Within r2SCAN, La3PdGa3Ge2 (lanthanum palladium gallium germanide) [P-62m, no. 189] is found to have a reflectance (450 nm) of 53 %, a reflectance (550 nm) of 57 %, a reflectance (633 nm) of 56 % and a reflectance (650 nm) of 56 %.
Ca2Ag4InSn3 [P-4m2] was studied in r2SCAN, where its reflectance (450 nm) equals 48 %, its reflectance (550 nm) equals 48 %, its reflectance (633 nm) equals 59 % and its reflectance (650 nm) equals 61 %.
K3Ag2Br7 (potassium silver bromide) [I4/mmm, no. 139] was studied in r²SCAN+rVV10, where its reflectance (450 nm) equals 2 %, its reflectance (550 nm) equals 4 %, its reflectance (633 nm) equals 25 % and its reflectance (650 nm) equals 28 %.
Ba3Pd2Zn4 [C2/m] was studied in r2SCAN, where its reflectance (450 nm) equals 48 %, its reflectance (550 nm) equals 58 %, its reflectance (633 nm) equals 62 % and its reflectance (650 nm) equals 62 %.
Within r2SCAN, intermetallic Pt7Cu [Fm-3m, no. 225] is found to have a reflectance (450 nm) of 71 %, a reflectance (550 nm) of 76 %, a reflectance (633 nm) of 77 % and a reflectance (650 nm) of 77 %.
Pd3Pb2Se2 (palladium lead selenide) [R-3m, no. 166] was studied in r2SCAN, where its reflectance (450 nm) equals 48 %, its reflectance (550 nm) equals 48 %, its reflectance (633 nm) equals 47 % and its reflectance (650 nm) equals 47 %.
Within r2SCAN, intermetallic SrSn2 [Fd-3m, no. 227] is found to have a reflectance (450 nm) of 49 %, a reflectance (550 nm) of 69 %, a reflectance (633 nm) of 79 % and a reflectance (650 nm) of 81 %.
Mg3Sc2TaN6 (magnesium scandium tantalum nitride) [C2/m, no. 12] was studied in r2SCAN, where its reflectance (450 nm) equals 22 %, its reflectance (550 nm) equals 17 %, its reflectance (633 nm) equals 14 % and its reflectance (650 nm) equals 13 %.